Relaxed structures from a DFT study of the reaction In-O + NH3 → In-NH2 + H-O of one molecule with one In-O bond in amorphous In2O3

They can include metastable forms, forms that only their symmetry keeps from distorting, and reference structures, such as a clean host or a free molecule. Many lattices were held, and may come from another functional. Learned potentials proposed many of the starting structures, and made any amorphous part.

A cell of the film after the reaction (3 H, 42 In, 1 N and 63 O atoms), relaxed in r2SCAN+rVV10:
109
Lattice="11.1558 -0.2414 0.0175 -0.2444 11.0347 -0.1918 0.016 -0.192 11.0832" pbc="T T T"
O 7.703 5.813 0.025
In 4.19 1.291 0.135
O 10.396 3.753 0.168
O 0.214 1.218 0.323
O 2.461 10.758 0.288
O 2.508 7.55 0.384
O 5.305 8.17 0.482
In 6.564 9.903 0.5
O 2.09 4.862 0.798
In 9.628 10.662 0.807
In 6.499 4.305 0.905
In 8.833 7.39 0.921
O 2.537 2.365 0.957
O 5.14 2.774 1.273
In 0.756 6.365 1.302
H 6.464 1.479 1.365
O 8.215 9.286 1.742
N 6.718 0.638 1.887
In 9.825 3.135 2.013
O 5.008 5.562 1.983
In 1.582 0.831 2.069
In 3.542 3.861 2.11
In 3.927 7.674 2.068
H 7.692 0.852 2.207
O 10.567 7.398 2.181
O 4.264 9.83 2.26
O 9.206 1.24 2.395
O 7.88 3.876 2.504
O 10.802 10.357 2.54
H 3.331 10.071 2.595
O 10.94 4.675 2.861
O 8.016 6.809 2.882
O 1.986 7.299 2.961
O 0.559 2.334 3.316
O 2.101 10.468 3.268
In 0.621 8.934 3.377
In 5.435 0.481 3.529
O 3.767 1.733 3.729
In 6.202 6.212 3.704
In 8.06 8.84 3.853
O 2.961 4.478 3.981
In 9.911 6.129 3.96
O 4.551 7.458 4.043
In 10.248 0.782 4.172
O 6.354 10.126 4.403
In 7.505 3.332 4.454
In 1.004 3.963 4.535
O 9.939 8.099 4.613
O 5.897 4.591 4.885
In 2.57 6.75 4.896
O 8.871 10.401 5.042
O 6.193 1.812 5.106
In 2.615 0.456 5.225
In 4.355 3.248 5.248
O 0.528 5.94 5.247
O 7.038 7.527 5.313
O 8.735 5.016 5.357
O 1.305 8.8 5.415
O 8.963 2.145 5.457
O 0.501 0.513 5.685
In 5.33 8.841 5.666
In 7.588 0.486 6.224
O 2.792 2.256 6.221
In 10.425 9.359 6.208
O 3.852 10.542 6.221
O 0.343 3.467 6.523
O 2.816 5.31 6.482
O 3.778 7.772 6.481
In 9.46 3.681 6.895
In 8.066 6.402 6.867
In 2.254 9.016 7.237
O 6.394 9.859 7.315
O 4.766 3.92 7.373
In 0.958 5.514 7.392
In 4.525 6.059 7.42
In 0.051 1.433 7.526
O 9.262 8.091 7.587
O 9.273 0.086 7.826
O 0.454 10.222 7.812
O 6.385 6.816 7.943
O 6.811 1.46 8.022
O 7.811 4.435 8.029
In 2.987 2.945 8.114
O 10.126 5.512 8.079
In 5.058 0.065 8.301
O 1.331 7.402 8.287
In 8.025 9.45 8.617
O 9.987 2.618 8.694
In 6.137 3.348 8.811
O 2.988 10.05 8.838
O 1.507 1.682 9.043
O 1.916 4.425 9.146
O 4.116 7.113 9.243
In 10.665 7.527 9.159
O 4.412 1.895 9.272
In 8.466 1.414 9.404
In 1.027 10.741 9.795
In 9.189 4.559 9.863
In 6.184 6.718 10.033
O 5.179 4.764 10.204
O 7.708 8.181 10.238
O 5.161 10.533 10.22
O 7.552 2.992 10.425
In 3.182 5.634 10.351
In 3.622 8.902 10.467
O 10.654 9.158 10.459
O 8.388 -0.252 10.565
In 1.046 2.973 10.702
O 10.38 6.23 10.773

A cell of the film with the gas or its products, at a minimum along the reaction's path (3 H, 42 In, 1 N and 63 O atoms), relaxed in r2SCAN+rVV10:
109
Lattice="11.1558 -0.2414 0.0175 -0.2444 11.0347 -0.1918 0.016 -0.192 11.0832" pbc="T T T"
O 10.317 6.21 -0.063
O 7.623 5.663 0.001
In 4.344 1.065 0.369
O 0.241 1.312 0.416
O 2.449 10.665 0.399
In 6.32 9.829 0.677
In 8.672 7.416 0.776
In 9.554 10.76 0.841
O 2.714 2.338 0.949
In 6.524 4.013 0.896
O 4.617 8.177 0.866
O 2.019 4.852 1.036
In 0.677 6.481 1.422
O 5.37 2.39 1.723
O 8.089 9.419 1.749
In 9.75 3.151 1.88
O 4.863 10.703 1.889
O 5.091 5.184 2.001
In 1.575 0.89 2.078
In 3.595 3.725 2.236
O 10.372 7.568 2.165
O 8.93 1.293 2.302
In 3.502 9.015 2.38
O 7.903 3.972 2.478
O 10.789 10.558 2.595
O 10.753 4.833 2.771
O 7.814 6.937 2.778
O 1.879 7.628 2.862
O 0.405 2.532 3.094
O 2.26 10.487 3.202
In 5.898 6.426 3.448
In 0.394 9.074 3.412
In 5.395 1.031 3.549
In 7.925 8.968 3.805
O 3.494 1.99 3.895
O 2.869 4.671 3.94
In 9.681 6.295 3.852
O 4.376 7.83 3.884
In 10.071 1.019 4.069
In 0.828 4.19 4.302
In 7.379 3.502 4.39
O 6.175 10.453 4.442
O 9.816 8.266 4.626
In 2.589 6.759 4.704
O 8.786 10.548 4.881
O 5.847 4.995 5.043
O 5.936 2.218 5.144
O 0.551 6.184 5.139
O 6.795 7.688 5.144
In 2.528 0.481 5.245
O 8.75 4.929 5.181
O 8.733 2.169 5.408
O 1.132 9.366 5.376
O 0.407 0.833 5.512
In 4.107 3.52 5.467
In 5.161 8.981 5.639
In 7.549 0.429 6.244
In 10.324 9.802 6.209
O 0.35 3.636 6.271
O 3.748 10.571 6.261
O 2.843 5.242 6.391
In 7.347 5.973 6.446
O 3.567 7.79 6.386
H 8.81 7.993 6.38
H 10.013 6.874 6.461
O 2.74 2.166 6.602
In 9.456 3.628 6.842
N 9.126 7.162 6.869
In 2.099 9.128 7.169
In 0.992 5.503 7.336
In 0.604 1.762 7.38
O 6.162 9.645 7.418
O 4.788 3.99 7.502
In 4.302 6.165 7.498
O 8.755 10.491 7.573
O 0.476 10.611 7.762
O 7.752 4.355 7.907
H 9.187 7.25 7.948
O 6.822 1.313 7.985
O 6.23 6.764 7.959
O 1.11 7.494 8.022
O 10.308 5.072 8.194
O 9.98 2.165 8.29
In 5 -0.029 8.381
In 3.214 2.972 8.479
In 6.224 3.201 8.789
In 7.735 9.099 8.821
O 2.865 9.999 8.861
O 1.631 1.812 9.244
O 2.01 4.513 9.222
In 8.563 1.155 9.311
O 9.076 7.602 9.316
O 4.069 6.992 9.402
O 4.593 1.779 9.475
In -0.036 7.72 9.716
In 9.155 4.612 9.839
In 1.264 -0.156 10.029
In 6.069 6.408 10.033
O 5.113 10.346 10.212
O 7.614 2.831 10.334
O 5.069 4.523 10.319
In 3.413 8.771 10.429
O 8.01 10.656 10.429
In 3.133 5.624 10.647
O 7.006 8.105 10.6
O 10.841 9.291 10.715
In 1.086 3.067 10.848
O 1.825 7.333 10.945
O 10.267 3.295 11.025

A cell of the film with the gas or its products, at a minimum along the reaction's path (3 H, 42 In, 1 N and 63 O atoms), relaxed in r2SCAN+rVV10:
109
Lattice="11.1558 -0.2414 0.0175 -0.2444 11.0347 -0.1918 0.016 -0.192 11.0832" pbc="T T T"
O 7.675 5.73 -0.059
O 10.258 3.346 0.035
O 1.943 7.55 -0.044
In 4.374 1.073 0.297
O 2.52 10.585 0.444
O 0.356 1.266 0.519
In 6.469 9.961 0.538
In 8.743 7.452 0.666
O 4.75 8.1 0.745
O 2.762 2.316 0.862
In 6.586 4.069 0.92
In 9.62 10.788 0.93
O 2.077 4.813 1.017
In 0.726 6.391 1.445
O 5.432 2.374 1.641
O 8.143 9.377 1.703
O 4.921 10.634 1.791
In 9.795 3.052 1.987
O 10.402 7.524 2.01
O 5.134 5.113 2.081
In 1.707 0.864 2.18
In 3.61 3.682 2.206
In 3.485 8.968 2.225
O 8.935 1.247 2.483
O 7.974 4.005 2.528
O 7.73 6.922 2.641
O 10.848 10.538 2.668
O 10.798 4.773 2.784
O 1.871 7.561 2.849
O 0.413 2.487 3.208
O 2.258 10.301 3.304
In 5.382 1.032 3.419
In 5.867 6.46 3.449
In 0.363 8.985 3.434
O 3.341 1.803 3.575
In 9.515 6.182 3.612
In 7.908 8.981 3.738
O 4.338 7.858 3.799
O 2.898 4.614 3.948
In 10.103 0.934 4.193
In 7.344 3.548 4.434
In 0.847 4.153 4.382
O 9.708 8.083 4.405
O 6.2 10.564 4.378
In 2.562 6.773 4.711
O 5.741 2.366 4.948
O 8.822 10.426 5.009
O 5.851 5.122 5.134
O 6.742 7.754 5.065
In 2.518 0.583 5.194
O 8.729 5 5.202
O 0.583 6.114 5.165
O 8.655 2.148 5.448
In 4.135 3.69 5.491
O 0.895 9.144 5.472
In 5.079 9.083 5.467
O 0.434 0.771 5.613
H 9.187 7.688 5.799
O 3.654 10.618 6.222
In 7.555 0.369 6.292
O 3.582 7.863 6.336
O 0.295 3.609 6.37
O 2.846 5.332 6.419
In 7.407 6.131 6.446
In 10.225 9.605 6.401
O 2.8 2.289 6.457
N 9.016 7.688 6.835
In 9.383 3.653 6.85
In 2.07 9.165 7.141
H 9.759 7.104 7.229
O 6.113 9.738 7.212
In 0.927 5.554 7.314
In 4.389 6.266 7.438
In 0.434 1.704 7.462
O 4.746 4.103 7.562
O 8.664 10.54 7.742
O 7.667 4.419 7.805
O 0.402 10.585 7.849
O 6.752 1.387 7.944
O 6.319 6.913 8.033
O 1.165 7.503 8.078
O 10.167 5.214 8.159
In 4.972 0.044 8.297
O 9.87 2.258 8.395
In 3.132 3.001 8.388
In 7.684 8.75 8.367
In 6.189 3.294 8.794
O 2.851 10.038 8.838
H 9.271 6.685 8.871
O 1.597 1.797 9.208
O 1.919 4.503 9.213
In 8.446 1.107 9.333
O 4.046 7.002 9.331
O 4.54 1.844 9.413
O 9.237 7.524 9.379
In 9.222 4.446 9.887
In 0.173 7.712 9.852
In 1.284 -0.174 10.084
O 5.137 10.385 10.1
In 5.994 6.554 10.211
O 7.599 2.912 10.308
In 3.525 8.797 10.348
O 5.09 4.616 10.378
O 7.117 8.254 10.379
In 3.121 5.599 10.569
O 10.826 9.274 10.74
O 8.268 -0.09 10.92
In 1.113 3.025 10.871
O 10.492 5.871 10.943

A cell of the film after the reaction (3 H, 42 In, 1 N and 63 O atoms), relaxed in r2SCAN+rVV10:
109
Lattice="11.1558 -0.2414 0.0175 -0.2444 11.0347 -0.1918 0.016 -0.192 11.0832" pbc="T T T"
O 7.612 5.769 -0.069
O 1.814 7.573 -0.11
O 10.248 3.423 -0.042
In 4.342 1.129 0.212
O 2.547 10.646 0.386
O 0.365 1.316 0.489
In 6.56 10.094 0.466
O 4.461 7.771 0.7
O 2.756 2.37 0.806
In 8.731 7.388 0.782
In 6.573 4.029 0.886
In 9.689 10.784 0.929
O 2.055 4.847 1.023
In 0.689 6.414 1.417
O 5.431 2.299 1.602
O 8.157 9.336 1.658
O 4.973 10.468 1.766
In 9.802 3.052 1.908
In 1.731 0.873 2.134
O 5.175 5.046 2.109
O 10.414 7.53 2.113
In 3.603 3.681 2.176
In 3.506 8.88 2.215
O 8.951 1.23 2.415
O 7.964 3.946 2.465
O 7.821 6.883 2.737
O 10.885 10.543 2.658
O 10.788 4.76 2.753
O 1.876 7.533 2.843
O 0.409 2.481 3.15
O 2.305 10.275 3.237
In 5.345 0.947 3.358
In 0.406 9.004 3.439
O 3.326 1.775 3.523
In 5.924 6.413 3.454
In 7.938 8.941 3.743
In 9.684 6.202 3.778
O 4.374 7.783 3.781
O 2.904 4.582 3.933
In 10.095 0.948 4.153
In 0.852 4.117 4.342
O 6.19 10.525 4.343
In 7.354 3.514 4.372
O 9.75 8.126 4.548
In 2.575 6.718 4.666
O 5.748 2.312 4.864
O 8.814 10.444 4.956
O 5.876 5.064 5.113
O 0.545 6.109 5.094
O 6.756 7.735 5.09
In 2.489 0.533 5.157
O 8.723 4.971 5.214
O 8.653 2.149 5.416
In 4.16 3.629 5.447
In 5.062 9.052 5.431
O 0.94 9.264 5.44
O 0.425 0.805 5.559
H 9.249 7.539 6.026
In 7.531 0.366 6.237
O 3.642 10.6 6.177
O 0.305 3.612 6.333
O 3.539 7.838 6.28
O 2.817 2.261 6.42
O 2.807 5.292 6.382
In 10.19 9.564 6.376
In 7.386 6.081 6.455
In 9.396 3.643 6.837
N 8.988 7.597 7.027
In 2.069 9.158 7.124
O 6.049 9.743 7.17
In 0.919 5.551 7.283
In 0.442 1.685 7.415
In 4.335 6.246 7.402
O 4.759 4.103 7.5
H 9.605 6.97 7.558
O 8.608 10.507 7.67
O 0.373 10.582 7.825
O 6.741 1.394 7.895
O 7.708 4.411 7.873
O 6.255 6.854 7.99
O 1.064 7.53 7.982
In 4.94 0.072 8.241
O 10.21 5.205 8.161
O 9.877 2.22 8.329
In 3.106 3.066 8.334
In 7.547 8.731 8.319
In 6.166 3.286 8.775
O 2.863 10.039 8.805
O 1.596 1.83 9.161
O 1.938 4.555 9.223
In 8.443 1.104 9.257
O 4.507 1.876 9.334
O 3.955 7.019 9.25
O 9.149 7.993 9.696
In 9.149 4.524 9.833
In 0.098 7.66 9.767
In 1.321 -0.129 10.04
H 9.504 8.882 9.962
O 5.134 10.474 10.079
In 5.924 6.523 10.17
O 6.746 8.347 10.245
O 7.58 2.886 10.289
In 3.547 8.817 10.332
O 5.054 4.59 10.362
In 3.122 5.696 10.635
O 10.942 9.308 10.74
O 8.406 -0.144 10.822
In 1.105 3.082 10.815
O 10.362 5.944 10.963

A cell of the film with the gas or its products, at a minimum along the reaction's path (3 H, 42 In, 1 N and 63 O atoms), relaxed in r2SCAN+rVV10:
109
Lattice="11.1558 -0.2414 0.0175 -0.2444 11.0347 -0.1918 0.016 -0.192 11.0832" pbc="T T T"
O 8.417 0.136 0.011
O 7.723 5.714 0.139
O 2.677 10.58 0.097
O 10.313 3.432 0.237
In 4.439 1.132 0.316
O 0.39 1 0.392
O 2.497 7.5 0.412
In 6.658 9.797 0.475
O 5.206 8.121 0.651
In 9.822 10.36 0.759
In 6.493 4.152 0.935
O 2.008 4.719 0.973
In 8.849 7.315 0.997
O 2.705 2.188 1.08
In 0.775 6.44 1.378
O 5.187 10.881 1.383
O 5.412 2.531 1.57
O 8.266 9.294 1.776
In 1.817 0.424 1.918
In 9.392 3.297 2.048
O 4.954 5.287 1.97
In 3.64 8.26 2.149
O 10.593 7.635 2.165
In 3.67 3.62 2.285
O 10.802 10.527 2.644
O 7.675 4.257 2.73
O 10.719 4.954 2.771
O 2.602 9.988 2.846
O 8.019 6.885 2.936
O 8.118 1.599 3.022
O 1.9 7.289 3.066
In 6.051 0.893 3.27
H 0.759 1.951 3.415
O 10.726 2.467 3.375
In 0.578 9.004 3.507
In 6.171 6.071 3.551
O 4.14 1.775 3.812
O 4.525 7.389 3.827
In 7.88 8.828 3.837
O 6.006 9.893 3.812
N 1.588 1.477 3.919
O 2.711 4.254 4.008
In 9.865 6.335 4.064
In 9.727 0.81 4.167
H 2.206 2.248 4.166
In 0.626 4.193 4.404
In 7.486 3.332 4.624
In 2.779 6.399 4.742
H 0.987 1.127 4.764
O 9.947 8.281 4.759
In 3.132 0.155 4.877
O 5.795 4.6 4.985
O 8.464 10.385 5.051
O 1.46 9.624 5.238
O 6.204 1.764 5.327
O 0.635 6.115 5.305
O 6.907 7.399 5.282
O 8.856 5.009 5.43
In 5.229 8.799 5.432
In 4.309 3.175 5.494
O 11.083 0.43 5.722
O 8.841 2.194 5.766
O 3.942 10.38 6.197
O 3.704 7.631 6.349
O 0.458 3.578 6.446
In 10.06 9.62 6.432
In 7.567 0.57 6.476
O 2.866 1.904 6.517
O 3.01 5.085 6.457
In 7.953 6.317 6.827
In 9.58 3.652 7.049
In 2.179 9.007 7.038
O 6.311 9.804 6.962
In 0.586 1.591 7.391
In 1.168 5.453 7.433
In 4.59 6.032 7.443
O 4.908 3.839 7.544
O 9.163 7.9 7.633
O 0.497 10.391 7.715
O 8.753 10.657 7.863
O 7.889 4.479 8.121
O 6.417 6.926 8.084
O 1.281 7.447 8.129
In 5.069 -0.076 8.256
O 6.886 1.328 8.288
O 10.371 5.29 8.289
In 3.212 2.852 8.37
In 7.492 9.044 8.5
O 10.143 2.312 8.609
O 3.025 9.89 8.699
In 6.322 3.235 8.917
In 10.622 7.369 9.138
O 1.663 1.68 9.225
O 2.087 4.395 9.241
O 4.14 6.832 9.333
In 8.685 1.174 9.524
O 4.587 1.67 9.464
O 5.624 9.781 9.664
In 1.154 10.652 9.686
In 9.265 4.472 9.982
In 6.191 6.6 10.212
O 5.256 4.585 10.304
In 3.727 8.697 10.254
O 7.78 8.065 10.353
O 10.854 9.012 10.4
O 7.732 2.911 10.492
In 3.286 5.46 10.666
In 1.102 2.854 10.922
O 10.398 6.14 10.878

A cell of the film with the gas or its products, at a minimum along the reaction's path (3 H, 42 In, 1 N and 63 O atoms), relaxed in r2SCAN+rVV10:
109
Lattice="11.1558 -0.2414 0.0175 -0.2444 11.0347 -0.1918 0.016 -0.192 11.0832" pbc="T T T"
O 2.745 10.44 0.053
In 4.624 0.921 0.224
O 10.46 3.506 0.315
O 7.763 5.608 0.278
O 0.553 0.997 0.419
O 2.471 7.417 0.38
O 5.203 7.977 0.594
In 6.637 9.657 0.554
O 2.913 2.119 0.843
In 9.789 10.605 0.822
In 6.542 3.998 1.031
O 2.103 4.635 1.039
In 8.868 7.295 1.081
In 0.787 6.33 1.402
O 5.103 10.598 1.576
O 5.477 2.289 1.687
O 8.31 9.297 1.84
In 2.124 0.303 1.904
O 5.064 5.133 2.13
In 3.628 8.207 2.085
O 9.262 1.183 2.197
In 9.54 3.267 2.165
H 1.283 3.499 2.229
In 3.713 3.524 2.218
H 0.471 2.057 2.255
O 10.619 7.518 2.273
O -0.013 10.755 2.63
N 1.04 2.695 2.828
O 7.695 4.019 2.79
O 10.867 4.83 2.808
O 8.072 6.828 3.014
O 2.573 9.789 2.964
O 1.969 7.15 3.062
H 1.902 2.222 3.159
In 5.5 0.807 3.377
O 3.37 1.375 3.501
In 0.66 8.902 3.49
In 6.208 6.131 3.616
O 4.657 7.545 3.76
In 8.077 8.87 3.925
In 10.18 0.824 4.061
O 2.917 4.189 4.069
In 9.975 6.175 4.106
O 9.814 2.891 4.274
O 6.355 10.357 4.318
In 0.638 3.861 4.669
In 2.779 6.282 4.729
In 7.584 3.46 4.788
O 9.931 8.112 4.828
O 5.9 2.149 4.872
O 8.934 10.509 5.036
In 2.562 0.395 5.206
O 5.89 4.954 5.325
O 0.673 5.93 5.32
O 6.976 7.635 5.31
O 0.651 1.329 5.362
In 5.206 8.884 5.401
O 1.101 9.611 5.378
In 4.334 3.433 5.553
O 8.849 5.111 5.602
O 3.798 10.393 6.078
O 3.702 7.604 6.245
O 8.329 2.272 6.296
In 7.551 0.352 6.357
O 3.134 2.004 6.517
O 2.995 5.098 6.541
In 10.14 9.406 6.488
O 0.425 3.608 6.753
In 7.912 6.442 6.863
In 2.215 8.942 6.973
O 6.21 9.729 7.122
In 9.504 3.724 7.191
In 4.684 6.055 7.366
In 0.365 1.58 7.462
In 1.158 5.486 7.526
O 4.921 3.916 7.648
O 0.422 10.529 7.693
O 8.757 10.662 7.708
O 9.167 7.927 7.766
O 6.41 7.016 8.131
O 1.213 7.512 8.116
In 4.969 -0.043 8.203
O 6.766 1.233 8.189
O 7.859 4.583 8.346
In 3.204 2.882 8.383
O 10.379 5.319 8.418
O 2.981 9.839 8.643
O 10.065 2.303 8.739
In 7.561 9.144 8.668
In 6.329 3.172 8.926
O 1.667 1.643 9.131
O 2.056 4.371 9.319
O 4.134 6.74 9.285
In 10.616 7.372 9.268
In 8.546 1.115 9.43
O 4.571 1.686 9.453
In 1.161 10.632 9.692
O 5.433 10.023 9.882
In 9.281 4.429 10.101
In 6.253 6.43 10.208
In 3.738 8.599 10.18
O 5.273 4.498 10.438
O 7.728 7.943 10.418
O 7.695 2.773 10.535
O 10.817 9.076 10.454
O 8.147 10.585 10.525
In 3.32 5.407 10.675
In 1.172 2.801 10.834
O 10.405 6.148 10.972

A cell of the film with the gas or its products, at a minimum along the reaction's path (3 H, 42 In, 1 N and 63 O atoms), relaxed in r2SCAN+rVV10:
109
Lattice="11.1558 -0.2414 0.0175 -0.2444 11.0347 -0.1918 0.016 -0.192 11.0832" pbc="T T T"
O 8.388 0.157 0.037
O 7.735 5.72 0.13
O 2.643 10.587 0.087
O 10.321 3.433 0.233
In 4.454 1.096 0.268
O 0.371 1.016 0.373
O 2.492 7.524 0.408
In 6.638 9.8 0.485
O 5.193 8.121 0.633
In 9.808 10.366 0.744
In 6.541 4.135 0.919
O 2.764 2.229 0.971
O 2.011 4.744 0.967
In 8.848 7.318 1
In 0.789 6.462 1.373
O 5.128 10.835 1.404
O 5.482 2.482 1.469
O 8.26 9.288 1.773
In 1.791 0.513 1.912
O 5.012 5.253 1.971
In 9.457 3.315 2.077
In 3.643 8.344 2.135
O 10.594 7.644 2.163
In 3.74 3.587 2.252
O 10.765 10.53 2.64
O 7.707 4.241 2.725
O 10.77 4.963 2.757
O 2.588 10.02 2.855
O 8.111 1.581 3.015
O 8.048 6.876 2.951
O 1.903 7.342 3.066
In 6.07 0.912 3.233
O 10.68 2.481 3.483
In 6.193 6.07 3.544
In 0.595 9.032 3.469
N 1.783 1.495 3.793
O 4.26 1.951 3.76
H 2.232 2.402 3.83
O 4.543 7.403 3.783
In 7.906 8.822 3.842
O 6.055 9.923 3.808
O 2.754 4.305 3.958
In 9.722 0.778 4.12
H 0.85 1.575 4.15
In 9.909 6.323 4.072
In 0.678 4.152 4.38
In 7.521 3.306 4.619
In 2.795 6.399 4.692
O 9.974 8.271 4.783
In 3.135 0.337 4.866
O 5.87 4.637 5.025
O 8.498 10.374 5.08
O 1.331 9.809 5.233
O 6.217 1.765 5.339
O 0.653 6.088 5.281
O 6.897 7.429 5.281
O 8.873 4.999 5.424
In 5.201 8.829 5.375
H 0.703 -0.072 5.54
In 4.324 3.261 5.496
O 11.116 0.386 5.725
O 8.878 2.15 5.778
O 3.889 10.405 6.126
O 3.659 7.674 6.3
O 0.476 3.571 6.448
O 3.026 5.11 6.423
In 7.555 0.565 6.466
O 2.906 1.964 6.547
In 9.942 9.527 6.531
In 7.897 6.284 6.796
O 6.251 9.812 6.945
In 9.59 3.651 7.036
In 2.148 9.063 6.978
In 0.607 1.635 7.408
In 1.174 5.472 7.401
In 4.562 6.088 7.433
O 4.915 3.902 7.552
O 9.104 7.849 7.663
O 0.441 10.434 7.702
O 8.687 10.609 7.897
O 1.231 7.494 8.043
O 7.898 4.491 8.099
O 6.395 6.942 8.086
In 5.031 -0.048 8.209
O 6.887 1.336 8.274
O 10.398 5.269 8.298
In 3.232 2.899 8.393
In 7.395 9.014 8.501
O 10.133 2.275 8.582
O 2.995 9.909 8.66
In 6.329 3.249 8.894
In 10.614 7.354 9.137
O 1.679 1.702 9.226
O 2.087 4.441 9.222
O 4.115 6.855 9.323
O 4.597 1.679 9.428
In 8.666 1.164 9.523
O 5.577 9.833 9.668
In 1.134 10.67 9.678
In 9.277 4.475 9.979
In 6.176 6.593 10.225
In 3.701 8.718 10.234
O 5.258 4.598 10.303
O 7.754 2.929 10.448
O 7.742 8.076 10.361
O 10.828 9.022 10.37
In 3.289 5.479 10.671
In 1.117 2.881 10.918
O 10.398 6.15 10.878

A cell of the film after the reaction (3 H, 42 In, 1 N and 63 O atoms), relaxed in r2SCAN+rVV10:
109
Lattice="11.1558 -0.2414 0.0175 -0.2444 11.0347 -0.1918 0.016 -0.192 11.0832" pbc="T T T"
O 8.38 0.153 0.029
O 7.731 5.719 0.134
O 2.635 10.585 0.089
O 10.316 3.435 0.233
In 4.445 1.09 0.271
O 0.364 1.018 0.372
O 2.482 7.522 0.403
In 6.632 9.797 0.484
O 5.184 8.121 0.63
In 9.8 10.37 0.743
In 6.539 4.135 0.924
O 2.757 2.226 0.975
O 2.008 4.742 0.965
In 8.845 7.318 1.002
In 0.782 6.456 1.375
O 5.126 10.833 1.407
O 5.482 2.478 1.463
O 8.257 9.29 1.772
In 1.778 0.519 1.919
O 5.014 5.249 1.982
In 9.448 3.299 2.076
In 3.637 8.345 2.129
In 3.737 3.586 2.25
O 10.59 7.638 2.17
O 10.767 10.525 2.635
O 7.702 4.237 2.733
O 10.759 4.959 2.756
O 2.588 10.022 2.851
O 8.129 1.577 2.999
O 8.046 6.88 2.953
O 1.902 7.341 3.063
In 6.082 0.927 3.221
O 10.706 2.466 3.454
In 6.193 6.075 3.548
In 0.596 9.032 3.469
N 1.793 1.489 3.807
O 4.271 1.966 3.759
H 2.235 2.4 3.843
O 4.544 7.412 3.779
In 7.908 8.829 3.841
O 6.061 9.941 3.816
O 2.752 4.308 3.955
In 9.737 0.783 4.12
In 9.91 6.326 4.071
H 0.878 1.544 4.214
In 0.675 4.148 4.37
In 7.521 3.321 4.631
In 2.795 6.401 4.689
O 9.979 8.273 4.786
In 3.16 0.337 4.859
O 5.871 4.656 5.045
O 8.507 10.379 5.077
O 1.343 9.813 5.229
O 6.226 1.775 5.331
O 0.653 6.085 5.276
O 6.9 7.437 5.281
O 8.874 5.003 5.428
In 5.204 8.833 5.373
H 0.719 -0.092 5.547
In 4.32 3.274 5.498
O 11.128 0.376 5.725
O 8.888 2.152 5.769
O 3.895 10.407 6.128
O 3.659 7.676 6.296
O 0.476 3.566 6.44
O 3.028 5.111 6.418
In 7.556 0.565 6.457
O 2.915 1.966 6.547
In 9.938 9.526 6.534
In 7.894 6.285 6.798
O 6.255 9.814 6.944
In 9.592 3.651 7.038
In 2.148 9.064 6.978
In 0.606 1.631 7.407
In 1.174 5.468 7.394
In 4.564 6.09 7.428
O 4.911 3.906 7.559
O 9.102 7.848 7.667
O 0.44 10.426 7.703
O 8.685 10.609 7.896
O 1.232 7.491 8.04
O 7.898 4.489 8.1
O 6.393 6.943 8.087
In 5.034 -0.045 8.21
O 6.885 1.341 8.264
O 10.4 5.266 8.299
In 3.232 2.895 8.395
In 7.393 9.015 8.504
O 10.133 2.271 8.579
O 2.994 9.912 8.659
In 6.326 3.251 8.897
In 10.616 7.353 9.136
O 1.677 1.697 9.225
O 2.081 4.435 9.218
O 4.11 6.854 9.318
O 4.597 1.677 9.433
In 8.661 1.164 9.519
O 5.574 9.83 9.665
In 1.128 10.667 9.679
In 9.272 4.477 9.981
In 6.17 6.591 10.225
In 3.693 8.716 10.23
O 5.252 4.6 10.31
O 7.751 2.928 10.449
O 7.735 8.073 10.363
O 10.823 9.021 10.373
In 3.278 5.479 10.662
In 1.11 2.879 10.917
O 10.394 6.152 10.879

A cell of the film after the gas was taken out (42 In and 63 O atoms), relaxed in r2SCAN+rVV10:
105
Lattice="11.1558 -0.2414 0.0175 -0.2444 11.0347 -0.1918 0.016 -0.192 11.0832" pbc="T T T"
O 7.719 5.624 0.143
O 10.431 3.583 0.157
In 4.423 0.883 0.329
O 2.385 7.476 0.334
O 2.518 10.456 0.304
O 0.308 1.103 0.389
In 6.511 9.683 0.535
O 5.094 8.023 0.613
In 9.602 10.624 0.825
O 2.777 2.151 0.973
In 6.615 3.948 1.016
O 2.084 4.705 1.003
In 8.797 7.287 0.996
In 0.785 6.379 1.362
O 5.448 2.243 1.683
O 4.937 10.5 1.744
O 8.172 9.262 1.777
In 9.804 3.046 2.018
In 1.66 0.686 2.064
O 5.147 5.056 2.093
In 3.549 8.686 2.121
In 3.656 3.564 2.245
O 9.026 1.152 2.33
O 10.52 7.399 2.255
O 10.853 10.371 2.586
O 7.957 3.856 2.66
O 10.848 4.71 2.862
O 7.947 6.808 2.941
O 1.949 7.431 2.969
O 0.489 2.376 3.13
O 2.368 10.264 3.136
In 5.506 0.854 3.444
In 0.514 8.935 3.493
In 6.029 6.262 3.569
O 4.521 7.721 3.754
O 3.619 1.803 3.878
In 7.995 8.849 3.887
O 2.912 4.465 3.965
In 9.887 6.168 4.01
In 10.155 0.851 4.103
O 6.287 10.313 4.322
In 0.903 4.008 4.397
In 7.419 3.534 4.62
In 2.743 6.552 4.702
O 9.854 8.103 4.772
O 8.834 10.448 4.97
O 6.093 1.99 5.122
O 5.759 4.824 5.089
In 2.555 0.349 5.2
O 0.672 6.039 5.214
O 6.892 7.573 5.292
O 1.16 9.318 5.42
O 8.882 2.203 5.47
In 4.191 3.331 5.471
O 8.78 5.059 5.458
In 5.214 8.929 5.523
O 0.467 0.763 5.55
In 7.56 0.475 6.205
O 3.811 10.478 6.19
O 3.717 7.671 6.326
O 0.417 3.577 6.422
O 2.978 5.15 6.432
In 10.247 9.541 6.359
O 2.817 2.048 6.575
In 7.985 6.436 6.825
In 9.536 3.642 6.96
In 2.212 8.995 7.125
O 6.269 9.759 7.233
In 0.551 1.614 7.441
In 1.131 5.468 7.391
In 4.63 6.023 7.357
O 4.872 3.854 7.543
O 9.224 7.967 7.68
O 9.075 -0.263 7.81
O 0.488 10.465 7.771
O 6.864 1.385 8.003
O 7.903 4.423 8.115
O 6.421 6.807 8.072
O 10.339 5.332 8.225
O 1.311 7.434 8.196
In 5.045 -0.011 8.289
In 3.234 2.864 8.446
O 10.111 2.342 8.547
In 7.773 9.226 8.641
O 2.964 9.946 8.773
In 6.295 3.231 8.901
O 1.683 1.656 9.24
O 2.044 4.394 9.249
In 10.665 7.393 9.199
In 8.599 1.189 9.336
O 4.138 6.815 9.271
O 4.631 1.712 9.513
In 1.053 10.654 9.808
In 9.251 4.48 9.934
O 5.252 10.179 10.058
In 6.161 6.484 10.191
In 3.604 8.633 10.239
O 7.717 2.807 10.447
O 5.228 4.508 10.393
O 7.617 8.008 10.354
O 10.641 9.096 10.433
O 8.045 10.661 10.447
In 3.271 5.48 10.629
In 1.16 2.892 10.866
O 10.371 6.167 10.876
